* orthorhombic cesium tribromide (Pnma, No. 62), p-type carriers: r²SCAN + SOC Seebeck coefficient α for a doping density of 1e+18/cm³ at 600 K 754 μV/K, Seebeck coefficient α for a doping density of 1e+19/cm³ at 600 K 555 μV/K, Seebeck coefficient α for a doping density of 1e+20/cm³ at 600 K 356 μV/K, Seebeck coefficient α for a doping density of 1e+21/cm³ at 600 K 153 μV/K
* orthorhombic Sc2Pt3Si2 (Pbam, No. 55), p-type carriers: HSE06 + SOC Seebeck coefficient α for a doping density of 1e+18/cm³ at 600 K 22 μV/K, Seebeck coefficient α for a doping density of 1e+19/cm³ at 600 K 22 μV/K, Seebeck coefficient α for a doping density of 1e+20/cm³ at 600 K 23 μV/K, Seebeck coefficient α for a doping density of 1e+21/cm³ at 600 K 21 μV/K
* rhombohedral Cu2MgRh4S8 (R-3m, No. 166), n-type carriers: HSE06 + SOC Seebeck coefficient α for a doping density of 1e+18/cm³ at 600 K -589 μV/K, Seebeck coefficient α for a doping density of 1e+19/cm³ at 600 K -392 μV/K, Seebeck coefficient α for a doping density of 1e+20/cm³ at 600 K -203 μV/K, Seebeck coefficient α for a doping density of 1e+21/cm³ at 600 K -63 μV/K
* tetragonal HgZnS2 (P-4m2, No. 115), n-type carriers: r²SCAN + SOC Seebeck coefficient α for a doping density of 1e+18/cm³ at 600 K -316 μV/K, Seebeck coefficient α for a doping density of 1e+19/cm³ at 600 K -142 μV/K, Seebeck coefficient α for a doping density of 1e+20/cm³ at 600 K -46 μV/K
* BiAlBr6 (P-1), holes: r²SCAN + SOC Seebeck coefficient α for a doping density of 1e+18/cm³ at 600 K 735 μV/K, Seebeck coefficient α for a doping density of 1e+19/cm³ at 600 K 537 μV/K, Seebeck coefficient α for a doping density of 1e+20/cm³ at 600 K 339 μV/K, Seebeck coefficient α for a doping density of 1e+21/cm³ at 600 K 146 μV/K
* Zr3TiO8 (I-42m), holes: HSE06 + SOC Seebeck coefficient α for a doping density of 1e+18/cm³ at 600 K 804 μV/K, Seebeck coefficient α for a doping density of 1e+19/cm³ at 600 K 605 μV/K, Seebeck coefficient α for a doping density of 1e+20/cm³ at 600 K 408 μV/K, Seebeck coefficient α for a doping density of 1e+21/cm³ at 600 K 222 μV/K
* monoclinic Cu2CdGeTeSe3 (Cm, No. 8), n-type carriers: HSE06 + SOC Seebeck coefficient α for a doping density of 1e+18/cm³ at 600 K -316 μV/K, Seebeck coefficient α for a doping density of 1e+19/cm³ at 600 K -163 μV/K, Seebeck coefficient α for a doping density of 1e+20/cm³ at 600 K -87 μV/K
* orthorhombic Ca2PO3N (Pnma, No. 62), p-type carriers: r²SCAN + SOC Seebeck coefficient α for a doping density of 1e+18/cm³ at 600 K 681 μV/K, Seebeck coefficient α for a doping density of 1e+19/cm³ at 600 K 483 μV/K, Seebeck coefficient α for a doping density of 1e+20/cm³ at 600 K 288 μV/K, Seebeck coefficient α for a doping density of 1e+21/cm³ at 600 K 119 μV/K
* cubic PbZr3O4F6 (Fm-3m, No. 225), n-type carriers: r²SCAN + SOC Seebeck coefficient α for a doping density of 1e+18/cm³ at 600 K -717 μV/K, Seebeck coefficient α for a doping density of 1e+19/cm³ at 600 K -519 μV/K, Seebeck coefficient α for a doping density of 1e+20/cm³ at 600 K -321 μV/K, Seebeck coefficient α for a doping density of 1e+21/cm³ at 600 K -121 μV/K
* monoclinic Ba2CaSnTe4 (P2/m, No. 10), n-type carriers: HSE06 + SOC Seebeck coefficient α for a doping density of 1e+18/cm³ at 600 K -587 μV/K, Seebeck coefficient α for a doping density of 1e+19/cm³ at 600 K -390 μV/K, Seebeck coefficient α for a doping density of 1e+20/cm³ at 600 K -203 μV/K, Seebeck coefficient α for a doping density of 1e+21/cm³ at 600 K -71 μV/K
* monoclinic Mg7Si8O22(O2) (C2/m, No. 12), p-type carriers: HSE06 + SOC (remark: The holes are so heavy that they may hop rather than move in bands, which the calculation assumes) Seebeck coefficient α for a doping density of 1e+18/cm³ at 600 K 724 μV/K, Seebeck coefficient α for a doping density of 1e+19/cm³ at 600 K 525 μV/K, Seebeck coefficient α for a doping density of 1e+20/cm³ at 600 K 325 μV/K, Seebeck coefficient α for a doping density of 1e+21/cm³ at 600 K 107 μV/K
* monoclinic LaAsP4 (P21/m, No. 11), p-type carriers: HSE06 + SOC Seebeck coefficient α for a doping density of 1e+18/cm³ at 600 K 606 μV/K, Seebeck coefficient α for a doping density of 1e+19/cm³ at 600 K 476 μV/K, Seebeck coefficient α for a doping density of 1e+20/cm³ at 600 K 283 μV/K, Seebeck coefficient α for a doping density of 1e+21/cm³ at 600 K 104 μV/K